Task: estimate the HSE06 ΔSCF on r2SCAN+rVV10 geometries result for a Pt atom (in a molecule with no bond to the surface; bonded to 8 C) of intact adsorbed Pt(MeCp)Me3 on α-Al₂O₃ (0001) (hydroxylated, bridging OH: 15.3 nm⁻²) (surface concentration Γ = 0.73 nm⁻²) (remark: not checked against measurements; less sure for a transition metal in a compound).
Answer: core-level Pt 4f7/2 binding-energy shift (relative to Pt bonded to 8 C in gaseous Pt(MeCp)Me3) -0.73 eV